Simulation summary

According to HSE06, YPdP (P-6m2) has a N(E) within ~0.2 eV of EF of 0.240 states/eV per atom and a mean Fermi velocity ⟨vF⟩ of 6.548 10⁵ m/s.
At the PET-MAD-S 1.6 (machine-learned potential) level, Sr2ScTaO6 (P4/mmm, tetragonal) shows a volume per atom of 13.3 Å3/atom.
According to TASK, IrBr2I2 (Cmmm, orthorhombic) has a N(E) within ~0.2 eV of EF of 0.920 states/eV per atom.
According to r2SCAN, In3Te2 (R-3m, rhombohedral) (under 2 GPa) has a N(E) within ~0.2 eV of EF of 0.300 states/eV per atom.
At the r2SCAN level, Zr3W2 (I4/mmm, tetragonal) shows a volume per atom of 19.8 Å3/atom.
According to r2SCANh, CaSnS2 (Imma) has a calculated VBM–CBM gap of 0.45 eV.
According to optPBE-vdW, SnGe3 (R3m, rhombohedral) (under 0.5 GPa) has a N(E) within ~0.2 eV of EF of 0.057 states/eV per atom.
At the r2SCAN level, In3Ga3PSb5 (Pmm2, orthorhombic) (under biaxial strain of -3.6% in the (001) plane) shows a N(E) within ~0.4 eV of EF of 0.325 states/eV per atom, an elastic strain energy of -2.971 meV atom⁻¹ and an average in-plane stress (tensile positive) of -1.944 GPa.